Calculated properties

formula & space group & system & functional & remark & result \\
\hline
tetragonal CuYAs$_2$ & P4/nmm, No. 129 & arsenic-site tin (SnAs) (8-fold site), 1/16 substitution & MS2 & - & density of states within about 0.4 eV of the Fermi level 0.209 states/eV per atom \\
cubic Zn$_3$MgLa$_4$ & Im$\bar{3}$m, No. 229 & - & GGA-PBE & - & density of states within about 0.4 eV of the Fermi level 1.006 states/eV per atom; shear modulus (Hill average) 23.36 GPa; Young's modulus (Hill average) 59.20 GPa; highest zone-centre vibration of the computed cell 219.3 cm⁻¹; energy of mixing from LaZn and LaMg in the Pm-3m structure 21.14 meV/atom; Poisson's ratio (Hill average) 0.267 \\
cubic YB$_6$ & Pm$\bar{3}$m, No. 221 & - & rSCAN & - & density of states within about 0.4 eV of the Fermi level 0.116 states/eV per atom \\
rhombohedral HfTiCN & R$\bar{3}$m, No. 166 & - & optB88-vdW & - & density of states within about 0.4 eV of the Fermi level 0.309 states/eV per atom \\
TiNbCo4 & F-43m & - & GGA-PBEsol & - & density of states within about 0.4 eV of the Fermi level 1.447 states/eV per atom; spin polarisation near the Fermi level -6.01 %; largest spin moment on one atom 0.258 μB \\
cubic Si$_4$GeC$_3$ & P$\bar{4}$3m, No. 215 & - & LAK & doubtful & density of states within about 0.4 eV of the Fermi level 0.076 states/eV per atom \\
InGaAsSb & R3m & Sn substituting for Ga, 1 in 7 & GGA-PBEsol & - & density of states within about 0.4 eV of the Fermi level 0.157 states/eV per atom \\
Sn7Ge & P-43m & P substituting for Ge, 1 in 4 & LDA & - & density of states within about 0.4 eV of the Fermi level 0.127 states/eV per atom \\
skutterudite EuRu$_4$P$_{12}$ & - & Eu$_{i}^{0}$ center, 34-atom host supercell & LDA & doubtful & density of states within about 0.4 eV of the Fermi level 0.411 states/eV per atom; spin polarisation near the Fermi level 62.36 % \\
rhombohedral GaInPSb & R3m, No. 160 & - & WC & - & density of states within about 0.4 eV of the Fermi level 0.153 states/eV per atom \\
CSi3 & R3m & neutral Si vacancy (next to 4 Si), 28-atom cell & GGA-PBE & doubtful & density of states within about 0.4 eV of the Fermi level 0.170 states/eV per atom \\
rhombohedral Sn$_2$InCuO$_6$ & R3, No. 146 & neutral copper monovacancy (VCu), 40 atoms per supercell & r²SCAN & - & density of states within about 0.4 eV of the Fermi level 0.186 states/eV per atom \\
WMoN2 & P-6m2 & neutral W vacancy, 36-atom cell & r²SCAN & - & density of states within about 0.4 eV of the Fermi level 0.452 states/eV per atom \\
tetragonal ThGeSe & I4/mmm, No. 139 & germanium-site bismuth (BiGe), 1/10 substitution & r2SCAN+rVV10 & - & density of states within about 0.4 eV of the Fermi level 0.219 states/eV per atom \\
orthorhombic NbW$_2$VO$_8$ & Pmmm, No. 47 & - & r²SCAN & doubtful & density of states within about 0.4 eV of the Fermi level 0.518 states/eV per atom \\
Ta2AsP & Imm2 & neutral P vacancy, 36-atom cell & GGA-PBE & - & density of states within about 0.4 eV of the Fermi level 0.298 states/eV per atom \\
hexagonal ZnMg$_7$ & P$\bar{6}$m2, No. 187 & - & GGA-PBE & doubtful & density of states within about 0.4 eV of the Fermi level 0.364 states/eV per atom \\
hexagonal VB$_2$ & - & neutral boron monovacancy (v$_\text{B}$), 24 atoms per supercell & SCAN & - & density of states within about 0.4 eV of the Fermi level 0.358 states/eV per atom \\
trigonal Ni$_4$Pt$_3$Ge$_3$Si & P3m1, No. 156 & germanium-site antimony (SbGe) (next to 3 Ni and 3 Pt), 16.7% Sb-doped & r²SCAN & - & density of states within about 0.4 eV of the Fermi level 0.422 states/eV per atom \\
orthorhombic AuTh & Cmcm, No. 63 & (001) biaxial strain, ε$_∥$ = +1.5% & GGA-PBEsol & - & density of states within about 0.4 eV of the Fermi level 1.004 states/eV per atom \\
B1 AlAs & - & - & LDA & doubtful & density of states within about 0.4 eV of the Fermi level 0.344 states/eV per atom \\
hexagonal TlLiGe & P6$_3$mc, No. 186 & - & PW91 & - & density of states within about 0.4 eV of the Fermi level 0.222 states/eV per atom \\
trigonal TaSi$_2$ & P3$_2$12, No. 153 & - & PW91 & - & density of states within about 0.4 eV of the Fermi level 0.301 states/eV per atom \\
tetragonal Zr$_2$CN & P4/mmm, No. 123 & neutral carbon-on-nitrogen antisite (CN), 32 atoms per supercell & GGA-PBE & - & density of states within about 0.4 eV of the Fermi level 0.218 states/eV per atom \\
HfTlAlBi2 & P-4m2 & - & AM05 & - & density of states within about 0.4 eV of the Fermi level 0.639 states/eV per atom \\
rhombohedral Ca$_2$SrBa$_3$K$_2$ & R3m, No. 160 & - & LDA & - & density of states within about 0.4 eV of the Fermi level 1.462 states/eV per atom \\
MoTaTeSe$_3$ & - & 2D sheet & WC & doubtful & density of states within about 0.4 eV of the Fermi level 0.538 states/eV per atom \\
tetragonal Ga$_5$CoY & P4/mmm, No. 123 & neutral gallium-on-yttrium antisite (GaY), 28 atoms per supercell & GGA-PBE & - & density of states within about 0.4 eV of the Fermi level 0.396 states/eV per atom \\
hexagonal MoTiS$_4$ & P$\bar{6}$m2, No. 187 & neutral sulfur monovacancy (VS) (next to 3 Mo), 24 atoms per supercell & GFN1-xTB (tight binding) & doubtful: it relaxed to a cell whose proportions differ from the given one's by over 8% & density of states within about 0.4 eV of the Fermi level 0.479 states/eV per atom \\
Ti2MnFe & P4/mmm & Au substituting for Fe, under +1.5% of biaxial strain in the (001) plane, 1 in 8 & GGA-PBEsol & - & density of states within about 0.4 eV of the Fermi level 0.711 states/eV per atom; spin polarisation near the Fermi level -25.42 %; net spin moment of the cell 3.04 μB; largest spin moment on one atom 0.691 μB \\
AuBe5-type Cu$_5$Lu & - & neutral copper monovacancy (VCu) (16-fold site), 24 atoms per supercell & r2SCAN+SOC & - & density of states within about 0.4 eV of the Fermi level 0.437 states/eV per atom \\
C15 W$_2$Zr & - & neutral tungsten-on-zirconium antisite (WZr), 24 atoms per supercell & GGA-PBE & - & density of states within about 0.4 eV of the Fermi level 0.495 states/eV per atom \\